Pt4Ag5 in I4/mmm, tetragonal by r2SCAN → formation energy 0.02 eV/atom
NaBeP in P4/nmm, tetragonal by r2SCAN → static dielectric constant 11.9
NaAs in P212121 by HSE06 → calculated band gap 1.14 eV
Li2CuNbS4 in P-42m, tetragonal by r2SCAN → volume 25.2 Å³/atom
CuBe3 in P63/mmc by PBEsol with the coupling to phonons → Sommerfeld coefficient γ 2.94 mJ/(mol K²)
ScZnAl in Imma, orthorhombic by r2SCAN → volume 17.2 Å³/atom
ScBe2P2 in P-3m1 by PBEsol with the coupling to phonons → Sommerfeld coefficient γ 4.79 mJ/(mol K²)
Cs6W2MoO12 in C2/c, monoclinic by r2SCAN (remark: without LO-TO splitting) → highest zone-center phonon 927 cm-1
Li5CdO3 in P2/m, monoclinic by HSE06 → magnetic moment 0.00 μB/atom
SrBi3 in Pm-3m, cubic by r2SCAN, from the optical spectrum → plasma energy of the free electrons 6.56 eV
ThSiTe in I4/mmm, tetragonal by r2SCAN+rVV10 → volume 26.6 Å³/atom
Hf2Zr3Si5 in Cmcm by r2SCAN → magnetic moment 0.00 μB/atom